[r2SCAN+SOC] hexagonal Ta2RuN3 (P-62m): density of states within about 0.2 eV of the Fermi level = 0.366 states/eV per atom
[SOGGA] VMo, (001) film, t_film ≈ 12 Å, surface ∥ parent {100}_cubic, outermost Mo → Re: density of states within about 0.2 eV of the Fermi level = 1.068 states/eV per atom
[HSE] rhombohedral ordered MgSe0.5Te0.5 (R-3m), (11-20) face, 12.1 Å slab: electron affinity = 3.67 eV
[GGA-PBEsol] Mg5Al9 (R-3m), neutral Al vacancy (site 3 of 3), 56-atom cell, Mg-rich (remark: doubtful): formation energy = 0.59 eV
[GGA-PBEsol] rhombohedral Fr2HCl (R-3m), (10-10) face, 8.2 Å slab: electron affinity = 1.21 eV
[GGA-PBEsol] tetragonal ordered Nb2W2.5Mo0.5 (P4/mmm), (110) face, 9.0 Å slab: surface energy = 3.07 J/m2
[r²SCAN] monoclinic Ga2Al3O8 (C2/m): lattice constant a = 9.728 Å, lattice constant b = 5.710 Å, lattice constant c = 4.897 Å, density = 4.580 g/cm³, mean distance to the nearest neighbour = 1.855 Å, β of the conventional cell = 111.8 °
[MACE-MPA-0 (machine-learned potential)] tetragonal LaPtGa3 (I4mm): formation energy = -0.86 eV/atom